* Ti₃VSi₂Ge₂ (space group Pmmm): mBEEF mean density of states in a window of roughly ±0.4 eV centred on EF 0.569 states/eV per atom
* Sc₃Pd₂NiSn₃ (space group P31m): HSE06 mean density of states in a window of roughly ±0.4 eV centred on EF 0.250 states/eV per atom
* Zr₆PdIn (space group Pm-3), Zn dopant on an In site, 1 in 4: PBEsol mean density of states in a window of roughly ±0.4 eV centred on EF 1.068 states/eV per atom
* Ca2PdCu4Ge3 (space group P-4m2), neutral Ge vacancy (5-fold site), 30-atom cell: PBEsol mean density of states in a window of roughly ±0.4 eV centred on EF 0.422 states/eV per atom